Si2H6 adsorbed on Cl-terminated Si(111), with one Cl on each top Si atom, coverage 0.87 per nm², intact / r2SCAN+rVV10 (remark: at best metastable, as a reacted form is lower in r2SCAN+rVV10; some Bader basins are ill defined) / net Bader charge on the adsorbate: 0.01 e